[HSE06] silicon-I, substitutional Tl dopant, charge 0, spin 1/2, about C3v symmetry, nucleus: Si with 4 Si at 2.33 to 2.36 Å, 2.33 Å from the atom with the most spin, mean of 3 alike (remark: probably depends on the cell's size; the isotropic part lacks core polarization): principal ²⁹Si hyperfine value (smallest in size) = -0.61 MHz, principal ²⁹Si hyperfine value (middle in size) = 6.93 MHz, principal ²⁹Si hyperfine value (largest in size) = 7.81 MHz